Simulation summary

DFT-PBEsol gives ScHfRhZn (F-43m) a D(E) averaged from about 0.4 eV below to about 0.4 eV above EF of 0.690 states/eV per atom.
HSE12 predicts that the (100) surface of Y₅CS₅ (C2/m) (17.2 Å slab) has a calculated band gap of 0.00 eV.
hybrid DFT (HSE06) gives F substituting for Cl in a sheet of ZrSe2Cl2 (25% F) a calculated widest DOS gap near the Fermi level EF of 2.412 eV and a calculated HOMO-LUMO energy gap ΔEHL of 2.412 eV.
r²SCAN-L gives Ba₂SrCaS₄ (P2/m) (remark: doubtful: it includes the strain energy of another functional's geometry) an E_form of -2.34 eV atom⁻¹.
hybrid DFT (HSE06) gives ScPSe (P4/nmm) an E_form of -1.39 eV atom⁻¹.
DFT (r2SCAN) predicts that the (010) surface of Ag₆ZnGa₅ (C2/m) (4.4 Å slab) (remark: doubtful) has a D(E) averaged from about 0.2 eV below to about 0.2 eV above EF of 0.572 states/eV per atom.
PET-OMat-S+D3(BJ) (machine-learned potential) predicts that SrAgSbSe₃ (P2₁/m) has a G_Hill of 19.15 GPa, an isotropic Young's modulus in the Voigt–Reuss–Hill (VRH) scheme of 49.91 GPa, a largest normal-mode wavenumber at the simulation cell's Brillouin-zone center of 175.0 cm^-1, a ν (Hill average) of 0.303, an aggregate compressional wave velocity VP of 3.359 km s⁻¹ and a vt (polycrystal) of 1.786 km s⁻¹.
r²SCAN+D3(BJ) gives a neutral P-on-Ga antisite (site 1 of 5) in Ga₅AlP₃Sb₃ (Pmm2) (24 atoms per supercell, pure elements as reference) (remark: doubtful: it includes the strain energy of another functional's geometry) a formation enthalpy of 2.15 eV.